{"compound": "KGaF4", "space_group": "I-4m2", "method": "GGA-PBEsol", "enthalpy of formation [eV per atom]": -2.71}
{"compound": "MoSnTe₆Ti", "space_group": "#8", "system": "biaxial ε_∥ = +1%, (001) plane", "method": "revTPSS", "density of states within about 0.2 eV of the Fermi energy [states/eV per atom]": 0.507}